Computed values

Calculations on C54 TiGe2 (Fddd) (+3% uniaxial strain along [100], other dimensions held) with PBEsol yield an average DOS within approximately ±0.2 eV of the Fermi level of 0.362 states/eV per atom, an E(ε) − E(0) of 9.755 meV/atom and a uniaxial stress σ (positive in tension) of 6.552 GPa.

With SevenNet-l3i5+D3(BJ) (machine-learned potential), we obtain for C6N4 (P21/c) (+1.6% biaxial strain in the (010) plane, other dimensions held) an E(ε) − E(0) of 0.550 meV/atom and an average in-plane stress (σxx + σyy)/2 (tensile > 0) of 0.342 GPa.

With PBEsol, we obtain for Rb3NiO2 (P42/mnm) an average DOS within approximately ±0.4 eV of the Fermi level of 0.469 states/eV per atom, a spin polarization around the Fermi energy of -98.03 % and a maximum spin magnetic moment on a single atom of 0.752 μ_B.

With r2SCAN, we obtain for Ni5 Ti1 (Cmmm, orthorhombic) (+0.75% biaxial strain parallel to (001)) a longest Ti–X distance (X = first-shell neighbor) of 2.530 angstrom and a lattice strain perpendicular to the (001) planes of -0.927 %.

Calculations on ordered Hf₀.₅Zr₀.₅N (P6̄m2, hexagonal) (initial structure: P6̄m2) with r2SCAN yield a mean atomic volume of 11.8 A^3/atom.

With SevenNet-0 (machine-learned potential), we obtain for Co9 Cu1 Nb1 W1 (R3m, rhombohedral) a GH of 53.64 GPa, a Hill-averaged Young's modulus of 147.9 GPa, an elastic stiffness coefficient c11 of 295.0 GPa, an elastic stiffness coefficient c12 of 192.8 GPa, an elastic stiffness coefficient c13 of 143.8 GPa and an elastic stiffness coefficient c33 of 282.4 GPa.

Calculations on Mn1 O6 Pd1 Pt1 (P3̄1m, trigonal) with HSE06 (remark: not the ground state) yield a calculated band gap of 2.28 eV.

With HISS, we obtain for Cd1 Se3 Te2 Zn4 (Cm, monoclinic) an electron effective mass of 0.13 m0.

Calculations on Be2 Cd1 Mg1 Te4 (P3m1, trigonal) with PET-OMat-S (machine-learned potential) yield a mean atomic volume of 28.7 A^3/atom.

Calculations on ordered Ga₀.₅Al₀.₅S (P6̄m2, hexagonal) with B1WC yield a calculated band gap of 2.26 eV.

Calculations on Br1 C7 F4 N1 (Pna2₁, orthorhombic) (external pressure of 3 GPa) with LDA yield a directional harmonic mean hole mass ⟨1/mh*⟩⁻¹ of 2.625 m0.

With PET-OMAD-S (machine-learned potential), we obtain for SnSi5N8 (F-43m) a GH of 188.2 GPa, a Hill-averaged Young's modulus of 460.9 GPa, an elastic stiffness coefficient c11 of 431.8 GPa, an elastic stiffness coefficient c12 of 201.7 GPa, an elastic stiffness coefficient c44 of 261.9 GPa and a VRH Poisson's ratio of 0.224.